Within DFT-r2SCAN, Ti₂MoAlC₂ (P6₃mc, no. 186) (at 2.5 gigapascals) is found to have a V/N of 12.2 Å^3/atom.
In₆PN₅ (P31m, no. 157) was studied in PET-OMAD-S (machine-learned potential), where its V/N equals 16.9 Å^3/atom.
Within DFT (LDA), Li2Zn2AlSb (R3m) is found to have a V/N of 17.5 Å^3/atom.
Sb2Ti2O7 (Fd-3m) was studied in DFT-PBEsol, where its V/N equals 11.9 Å^3/atom.
GeBi₄Te₇ (P-3m1, no. 164) (-1% biaxial strain parallel to (0001)) was studied in GFN1-xTB (tight binding), where its V/N equals 28.7 Å^3/atom.
Within DFT-PBE, Sr₂RuPbO₆ (P4/mmm, no. 123) is found to have a V/N of 14.5 Å^3/atom.
TiNbN₂ (C2/m, no. 12) was studied in DFT-PBEsol, where its V/N equals 9.9 Å^3/atom.
Within DFT-PBE, MnZnSb₂O₇ (C2, no. 5) (uniaxial strain ε = +0.8% along [010]) is found to have a V/N of 15.0 Å^3/atom.
Ni₄GeSi (Pmn2₁, no. 31) (uniaxial strain ε = +1% along [010]) was studied in DFT-PBEsol, where its V/N equals 11.1 Å^3/atom.
RbPbBr₂I (P4/mmm, no. 123) was studied in PBE+D3(BJ), where its V/N equals 43.9 Å^3/atom.
Within PET-MAD-S 1.6 (machine-learned potential), SnSi₅C₆ (P3m1, no. 156) is found to have a V/N of 11.3 Å^3/atom.
YNi₂P₂ (I4/mmm, no. 139) was studied in DFT-PBE, where its V/N equals 14.2 Å^3/atom.